Simulation summary

## cassiterite (stannic oxide), Sb-on-Sn substitution adjacent to the H interstitial
HSE06 results
binding energy (positive if they attract) (Fermi level at the valence band's top): -0.36 eV
binding energy (positive if they attract) (Fermi level at mid-gap): -0.36 eV
binding energy (positive if they attract) (Fermi level at the conduction band's bottom): -0.36 eV
binding energy (positive if they attract) (between neutral defects): -0.36 eV

## monoclinic ScOF (space group P21/c), (001) surface, ending in O over F, from the bulk band edges
r²SCAN results
ionization potential: 8.05 eV

## orthorhombic Sr2NiRhGe2 (space group No. 72)
r²SCAN+rVV10 results
volume: 24.1 Å³ per atom

## monoclinic aluminium vanadate (AlVO4) (space group No. 12), Al-on-vanadium antisite defect
HSE06 results
transition level above valence band (+1/-1): 1.65 eV
transition level below conduction band (+1/-1): 2.22 eV
transition level above valence band (-1/-2): 2.39 eV
transition level below conduction band (-1/-2): 1.49 eV

## low quartz (silicon dioxide), As-on-Si substitution adjacent to the F interstitial
r²SCAN results
remark: the host may rearrange around As_Si–F_i(-2)
transition level above valence band (0/-2): 4.62 eV

## orthorhombic Zn2SiO5 (space group No. 44), (110) surface plane, top layer half a plane of O, then ZnO, from the bulk band edges
r²SCAN results
electron affinity: 4.15 eV

## hexagonal boron nitride, C-on-N substitution adjacent to the B vacancy
r²SCAN results
remark: C_N–v_B can rearrange into a lower defect
transition level above valence band (-1/-2): 2.99 eV

## La6TaO12 (space group R-3), (21-31) surface, ending in O over O and 2 O
r²SCAN results
surface energy: 0.64 J/m²

## Sr2LaPt (space group P4/nmm), (100) surface, ending in Sr2LaPt over Sr2LaPt
r²SCAN results
tensile surface stress averaged over directions: 0.1 N/m

## hexagonal CoRu7 (space group No. 187), silicon dissolved at low concentration
r²SCAN results
remark: it replaces Ru
heat of solution at saturation: 0.53 eV
change of volume: -1.3 Å³ per solute atom

## W0.381Sn0.619S2 (space group No. 164), substitutionally disordered alloy
r²SCAN+rVV10 results
mean sizes of spin moments in atomic spheres (W): 0.26 μB

## Sr7CaPt2O12 (space group R32), (02-21) surface, ending in O over Sr2O (out of Sr2O2) and O, from the bulk band edges
r²SCAN results
ionization potential: 3.89 eV

## tetragonal Mo5B2P (space group No. 140), (110) surface plane, top layer 2 Mo, then B
r²SCAN results
work function: 3.92 eV

## orthorhombic TiWO4 (space group No. 65), (111) surface plane, top layer 2 O, then TiW, from the bulk band edges
HSE06 results
ionization potential: 4.65 eV

## rhombohedral HgGa4Sb4Te (space group No. 160), La-on-Hg substitution, at the defect's most favorable μ limit
r²SCAN+rVV10 with HSE06 band edges results
formation energy with Fermi level at valence band top (charge +1): 1.55 eV
formation energy with Fermi level at valence band top (charge 0): 2.12 eV
formation energy with Fermi level at valence band top (charge -1): 3.15 eV

## monoclinic Li5TaO5 (space group No. 12), (110) surface plane, top layer half a plane of O, then Li
r²SCAN results
filled surface states above valence top: 0.26 eV
tensile surface stress averaged over directions: 0.5 N/m

## orthorhombic Mg3MoN4 (space group No. 31), neutral N vacancy, 2a site (0, 0.83, 0.14), N-rich conditions
r²SCAN results
unrelaxed formation energy: 3.89 eV
change of net moment: 1 μB

## zinc-blende InP (space group F-43m), Be on In's site next to Be on In's site
HSE06 results
net spin moment (charge -2): 0 μB

## tetragonal SrMgSi2P4 (space group No. 82), (100) surface plane, top layer P, then P and SrMgSi2
r²SCAN results
surface energy: 0.78 J/m²

## Bi2In4S9 (space group P-3c1), interstitial S, in the growth that favours it most
r²SCAN with HSE06 band edges results
remark: further charges may be stable
formation energy with Fermi level in mid gap: 0.96 eV

## monoclinic PdGeO4 (space group No. 12), Ge-on-Pd antisite defect
r²SCAN+rVV10 with HSE06 band edges results
unpaired electrons (charge +1): 1
unpaired electrons (charge 0): 0.00

## 4H-silicon carbide (space group No. 186), Ga-on-Si substitution adjacent to a Ge-on-Si substitution
r²SCAN results
binding energy (positive if they attract) (Ga_Si(0) + Ge_Si(0) → Ga_Si–Ge_Si(0)): -0.03 eV
binding energy (positive if they attract) (Ga_Si(-1) + Ge_Si(0) → Ga_Si–Ge_Si(-1)): -0.05 eV

## trigonal potassium lutetium double phosphate (K3Lu(PO4)2) (space group No. 147), neutral K vacancy, 1a site (0, 0, 0), K-rich conditions
r²SCAN results
unrelaxed formation energy: 5.35 eV
change of net moment: 1 μB

## EuAuAs (space group P63/mmc), (10-10) surface, ending in half a plane of Eu over AuAs
r²SCAN results
work function: 2.56 eV

## tetragonal Mg3Hg2Se5 (space group No. 119), (1110) surface plane, top layer Mg3Hg2Se5, then Mg3Hg2Se5, from the bulk band edges
HSE06 results
electron affinity: 4.62 eV

## Y0.375Ca0.625VO3 (space group No. 62), substitutionally disordered alloy
r²SCAN+U results
mean nearest neighbour distances (Ca–O): 2.49 Å
mean nearest neighbour distances (Y–O): 2.42 Å

## ZnAl2S4 (space group Fd-3m), N on S's site
r²SCAN with HSE06 band edges results
remark: further charges may be stable
transition level above valence band (0/-1): 0.69 eV
transition level below conduction band (0/-1): 2.74 eV

## orthorhombic Ba2Cu2O5 (space group No. 33), (100) surface plane, top layer O (out of BaO), then Cu, Ba (out of BaO) and O
r²SCAN results
filled surface states above valence top: 0.56 eV
tensile surface stress averaged over directions: 1.0 N/m

## rhombohedral Cd4SeS3 (space group No. 160), Se-on-Cd antisite defect, 3a (0, 0, 0.5)
r²SCAN+rVV10 with HSE06 band edges results
remark: further charges may be stable
unpaired electrons (charge +1): 1
unpaired electrons (charge 0): 0.00
unpaired electrons (charge -1): 1

## defect chalcopyrite zinc gallium selenide, Zn vacancy
r²SCAN with HSE06 band edges results
transition level above valence band (-1/-2): 1.10 eV
transition level below conduction band (-1/-2): 1.41 eV

## Co2MnGa0.5Sb0.5 (space group No. 225), substitutionally disordered alloy
r²SCAN results
volume: 12.3 Å³ per atom

## orthorhombic calcium titanium oxide (space group No. 62), O vacancy, Wyckoff 4c, x = 0.48, y = 0.25, z = 0.58
HSE06 results
remark: further charges may be stable; By its imaginary polar vibration the perfect crystal would distort at 0 K, and these numbers are for the undistorted form
transition level above valence band (+2/+1): 3.92 eV
transition level below conduction band (+2/+1): 0.00 eV
transition level above valence band (+1/0): 3.92 eV
transition level below conduction band (+1/0): 0.00 eV